1. Li1 O2 Ta1 in P6₃/mmc, No. 194: r²SCAN0 calculated E_g^dir 3.565 eV